a-HfO2 (6.7 OH/nm²), reaction SiMe3(NMe2) → SiMe3* + NMe2* (with further changes of bonds; SiMe3(NMe2) = (dimethylamino)trimethylsilane), 1.19 nm² supercell, gas pressure 10 Pa; transition-state theory on r2SCAN+rVV10 (remark: this method missed its lab check on sticking probabilities; one patch of a glass that a learned potential made; with estimated vibrations); log10 of the prefactor of the reaction from the adsorbed state in s⁻¹ (250 °C) 11.8; log10 of the rate constant of the reaction from the adsorbed state in s⁻¹ (250 °C) -2.1
atomic O adsorbed on Al-terminated θ-CuAl2(001) precovered with 10.9 O per nm², A = 1.46 nm²; RPBE//rev-vdW-DF2 (remark: the same calculation in rev-vdW-DF2 missed its lab check on clean surfaces; the surface itself rearranges; the layer rearranges into a higher form than its reference, and a lower one may exist; the layer has a lower arrangement that the search missed; may include a further rebuilding of the surface); formation energy (against H2O(g) and H2(g)) -2.12 eV; change in adsorption energy from the clean surface (positive if weaker) -0.38 eV
cleavage of the Si–C bond in Si(OH)3-CH3, a molecular model of low-k organosilicate glass, by the OH⁻ ion in water, plus 3 explicit H2O, etchant conc. 1 M, proceeding associatively; PBE0-D3(BJ)/SMD//B3LYP-D4 (remark: this method missed its lab check; the change with temperature is unreliable); log10 of the Eyring rate per bond in s⁻¹ (80 °C, 1 mol/L of etchant) -7.6
Ruddlesden-Popper-type Sr4Ti3O10 with 2 La and 2 Al substituting for Sr and Ti, respectively, per 2 formula units, most stable configuration found, fully relaxed cell, C2 symmetry; HSE06 on r2SCAN+rVV10 geometries (remark: not checked against measurements); calculated band gap 3.48 eV
gas-phase reaction of RhCl(PF3)2 with CH4 giving the oxidative-addition product RhH(CH3)Cl(PF3)2; transition-state theory with Eckart tunneling on PW6B95-D3(BJ)//ωB97X-D3(BJ) (remark: the same calculation in ωB97M-V missed its lab check on rates; part of the path wasn't followed, so the barrier may be higher; may be far slower at low pressure); log10 of the rate constant in cm³ molecule⁻¹ s⁻¹ (100 °C, high-pressure limit) -22.4; log10 of the rate constant in cm³ molecule⁻¹ s⁻¹ (200 °C, high-pressure limit) -20.4; log10 of the rate constant in cm³ molecule⁻¹ s⁻¹ (300 °C, high-pressure limit) -19.1; log10 of the rate constant in cm³ molecule⁻¹ s⁻¹ (400 °C, high-pressure limit) -18.1
perovskite phase of LaScO3, monodomain P21/m phase under +1% (001) epitaxial strain, pseudocubic axes chosen so that a ≤ b, 0 K, lattice vectors fixed; DFT (PBEsol) (remark: not checked against measurements); mean static permittivity 33.3; static permittivity normal to the film 30.1; static permittivity along a 34.1; static permittivity along b 35.7; static permittivity along c 30.1
fluorinated α-Al2O3(0001) with 15.3 F/nm², reaction Al* + 3 F* + 2 pyridine(g) → Al vacancy + AlF3(py)2(g) (py = pyridine) at a top Al atom (originally bonded to 3 O and 3 F), cell area 1.37 nm²; HSE06-D3(BJ)//r2SCAN+rVV10 (remark: not checked against measurements); overall reaction energy per atom removed 1.87 eV
In4 Rh2 Sc5 (Pbam), r2SCAN-relaxed structure, c < a < b; PBEsol + Boltzmann transport with a constant mean free path (remark: not checked against measurements); transverse orbital magnetoresistance Δρ/ρ (averaged over three axes, with field times mean free path at 100 T nm) 2.6 %; transverse orbital magnetoresistance Δρ/ρ (averaged over three axes, with field times mean free path at 1000 T nm) 50 %; longitudinal orbital magnetoresistance Δρ/ρ (averaged over three axes, with field times mean free path at 100 T nm) 1.2 %; longitudinal orbital magnetoresistance Δρ/ρ (averaged over three axes, with field times mean free path at 1000 T nm) 17 %
gas-phase reaction Cu(iPr-fmd) → Cu + iPr-fmd, iPr-fmd: N,N'-diisopropylformamidinato; a collision-limit estimate on PBE0-D3(BJ) (remark: not checked against measurements); log10 of an upper bound on the high-pressure rate constant in s⁻¹ (200 °C) -10.0; log10 of an upper bound on the high-pressure rate constant in s⁻¹ (300 °C) -5.2; log10 of an upper bound on the high-pressure rate constant in s⁻¹ (400 °C) -1.8
clean Ru(0001), dichlorobis(cyclopentadienyl)hafnium adsorbed on a full inhibitor layer of (dimethylamino)trimethylsilane (bound by SiMe3(NMe2) → SiC5H14N* + ½ H2; 1.9 per nm²), supercell area of 1.57 nm²; rev-vdW-DF2//r2SCAN+rVV10 (remark: not checked against measurements); molecular adsorption energy (negative if bound) -0.49 eV
nickel disilicide (Fm-3m), freestanding (111) thin film (t = 3.11 nm), 30 atomic layers thick, Si surface and Ni subsurface layers on each side, 0.78 Å apart before relaxation; r2SCAN meta-GGA; density of states at the Fermi level 0.270 states/(eV atom)
Si segregated at the Σ5 (210)[001] symmetric tilt grain boundary in fcc Cu, A = 0.86 nm² per solute; RPBE (remark: only its sign in r2SCAN was checked against measurements); Rice-Wang change in the work of separation per solute atom (negative if embrittling) (solute left where the cleavage finds it) 0.10 eV
GaAs(110)–HfO2 interface structure, Hf atom (bonded to 6 O at 2.03 to 2.13 Å; 4.1 Å into the amorphous HfO2 from the interface) in a stack; PBEsol ΔSCF on HSE06 geometries (remark: atoms' shifts narrowly missed their lab check; one small model of the interface; the frozen core made Hf's shifts 21% too large in test molecules); core-level Hf 4f binding-energy shift (relative to the mean line inside the amorphous HfO2) -0.30 eV; initial-state part of the Hf 4f shift (relative to the mean line inside the amorphous HfO2) -0.27 eV; final-state (screening) part of the Hf 4f shift (relative to the mean line inside the amorphous HfO2) -0.03 eV
bare monoclinic ZrO2(-111), N atom (in C3H10NSi; bonded to H and Si, and to 2 Zr of the surface) of reacted SiMe3(NHSiMe3) (split into C3H9Si (on O) and C3H10NSi (on Zr)), coverage 0.75 per nm²; r2SCAN on r2SCAN+rVV10 geometries (remark: other products may be lower); Bader charge of N (ground state) -1.77 e; Bader charge of N (with the core hole, counting its charge) -1.47 e; adsorbate's gain of Bader electrons with the core hole (which overstates the charge transfer) 0.28
CH3-functionalized a-SiO2 with 4.1 Si-CH3 sites per nm², C atom (in a molecule with no bond to the surface; bonded to 2 H, C and P) of intact adsorbed BuPO3H2, surface concentration Γ = 0.69 nm⁻²; PBEsol ΔSCF on r2SCAN+rVV10 geometries (remark: not checked against measurements; one small patch, and a learned potential made the glass); core-level C 1s binding-energy shift (relative to C bonded to 2 H, C and P in gaseous BuPO3H2) -1.14 eV
SiMe3(NMe2) adsorbed on bare NiSi(010), in the setting Pnma, whose b is the shortest axis, associative (non-dissociative) adsorption at 0.89 nm⁻²; r2SCAN+rVV10 (remark: the thin slab distorts; the surface is metastable, as it has a lower form); net Bader charge on the adsorbate -0.09 e; work function change on adsorption -1.53 eV
nitrogen atom adsorbed on the clean (110) facet of NiAl, at an adsorbate coverage of 1.08 per square nanometre; vdW-DF2 (remark: a bond of the surface opens); shortest bond from adsorbate N to surface Ni 1.97 Å
2H-molybdenum(IV) sulfide (P63/mmc), In_{Mo}; r2SCAN+rVV10; distance from the In atom to its nearest neighbour, S (charge 0) 2.56 Å; displacement of the In atom from the lattice site (charge 0) 0.05 Å; distance from the In atom to its nearest neighbour, S (charge -2) 2.54 Å; displacement of the In atom from the lattice site (charge -2) 0.05 Å
elementary step Al(N(CH3)2)F2* → Al(N(CH3)2)F* + F* over γ-TiAl(110) with Al termination; harmonic transition-state theory on RPBE//rev-vdW-DF2; log10 of the forward rate constant in s⁻¹ (200 °C) 6.7; log10 of the forward rate constant in s⁻¹ (300 °C) 7.8; log10 of the forward rate constant in s⁻¹ (400 °C) 8.6; log10 of the backward rate constant in s⁻¹ (300 °C, per site at unit coverages) 11.6; log10 of the reaction probability per collision from the gas (300 °C) 0.0
dissociation step *CF3C(O)O → *CF3 + *CO2 on the (211) facet of Ir; r2SCAN+rVV10//rev-vdW-DF2 (remark: the same calculation in rev-vdW-DF2 missed its lab check); activation barrier from the adsorbed reactant 2.19 eV
a-In–Ga–Zn–O with cation ratio In:Ga:Zn = 5:1:3, O atom (bonded to 1 In, 1 Ga and 2 Zn; 2.55 Å from the defect) at an O vacancy holding one H (charge +1; as H on metal; the missing O was bonded to 3 In and 1 Ga; nearest metals Ga at 1.8 Å, In at 2.2 Å, In at 2.3 Å, In at 2.3 Å and In at 3.4 Å); HSE06 on r2SCAN geometries (remark: such values missed their lab check; a learned potential made the glass); quadrupole coupling C_Q of ¹⁷O 2.95 MHz
an isolated pair of neutral Tl and Bi atoms, lowest electronic state found; scalar-relativistic r2SCAN; highest occupied orbital energy (0.45 Å apart) -2.87 eV; highest occupied orbital energy (0.5 Å apart) -2.74 eV; highest occupied orbital energy (0.6 Å apart) -3.11 eV; highest occupied orbital energy (0.7 Å apart) -1.97 eV; highest occupied orbital energy (0.8 Å apart) -2.04 eV; highest occupied orbital energy (0.9 Å apart) -2.07 eV
Co + Te system (two neutral atoms in free space), spin treatment: unrestricted, state: lowest found; scalar-relativistic r2SCAN (remark: spin-contaminated, so the true ground state's may differ); net number of unpaired spins (0.35 Å apart) 1
gaseous NSi2H6, name: disilylaminyl radical; ωB97M-V//ωB97X-D3(BJ); change in the cation's energy on relaxing from the neutral's geometry (the cation is rearranged) -4.23 eV; change in the anion's energy on relaxing from the neutral's geometry -0.51 eV
In2O3 with an amorphous structure, O atom (bonded to 3 In; 2.58 Å from the defect) at interstitial H (charge -1; as H on metal; nearest metals In at 2.0 Å, In at 2.0 Å, In at 2.6 Å, In at 2.8 Å and In at 3.4 Å); LAK on r2SCAN geometries (remark: such values missed their lab check; a learned potential made the glass; usually not the lowest form at this charge); quadrupole coupling C_Q of ¹⁷O 4.64 MHz
antipolar orthorhombic Pbca HfO2 with a barium cation fraction of 3.12% and a compensating oxygen-vacancy concentration of 1.56% of O sites, in-plane lattice fixed to the polar phase's (111) plane at -3% biaxial strain, most stable orientation of this phase, one Hf31BaO63 special quasirandom structure; DFT-LDA (remark: not checked against measurements); shortest edge of the pseudocubic cell 4.908 Å; middle edge of the pseudocubic cell 4.985 Å; longest edge of the pseudocubic cell 5.137 Å
H2O on Mo(110); RPBE//rev-vdW-DF2 (remark: the same calculation in rev-vdW-DF2 missed its lab check on binding energies); harmonic free energy of adsorption at 10 Pa (200 °C) 0.78 eV; harmonic free energy of adsorption at 10 Pa (300 °C) 0.98 eV; harmonic free energy of adsorption at 10 Pa (400 °C) 1.19 eV
P42/nmc-phase HfO2 with 12.5% Ce on the cation sublattice, dopants filling neighbouring cation planes one by one, the planes normal to the b axis of the polar phase, Hf28Ce4O64 supercell, cell shape and volume relaxed to zero stress; r2SCAN+rVV10; mean Born effective charge of Ce 5.33 e; mean Born effective charge of Hf 5.34 e; mean Born effective charge of O -2.67 e
otherwise H-terminated Si(001)-2×1, band of the scissor of SiH2 bonded to Ge and Si (one mode per cell) at the reacting site after the step Si2H6(g) → Si2H5* + H* (at the two atoms of one dimer (bare Si and bare Ge)), simulation cell of 2.4 nm²; r2SCAN+rVV10 (remark: not checked against measurements; this method's intensities are noisy on Si and Ge, and weak ones by twofold or more; the product may have lower forms); infrared intensity (per cell, field normal to the surface) 13 km/mol
gaseous Fe(CO)5, name: pentacarbonyliron; PBE0-D3(BJ)//ωB97X-D3(BJ) (remark: the double hybrid and the other functionals disagree); adiabatic ionization energy 7.70 eV
Ta(110) with a terrace Cl coverage of 4.9 nm⁻², etch step *TaCl4 + *Cl → TaCl5(g) (the Ta is an adatom, and takes Cl from the terrace), cell area 1.23 nm²; rev-vdW-DF2//r2SCAN+rVV10 (remark: not checked against measurements; its electronic state is in doubt); reaction energy (to the adsorbed product in its lowest form found) 0.89 eV; desorption energy of the gaseous product (from its lowest adsorbed form found) 3.73 eV
hexagonal wurtzite AlN, (0001) film, -1% epitaxial strain; r2SCAN+rVV10; mean Bader charge of Al 2.50 e; mean Bader charge of N -2.50 e